[HSE] AlSiO3, (10-10) film, about 8 Å thick (on the ordered crystal's own axes), with Se for the outermost O: electron affinity = 2.26 eV
[r²SCAN] tetragonal Ni2Mo (space group I4/mmm): enthalpy of formation = 0.03 eV per atom
[PET-OMat-S (machine-learned potential)] tetragonal Al3PtMn2 (space group P4/mmm): cell volume per atom = 13.2 Å³/atom
[GGA-PBEsol] Co8PdS8 (space group I4/mmm): electronic DOS in a window of about ±0.4 eV centered on the Fermi energy = 0.463 states/eV per atom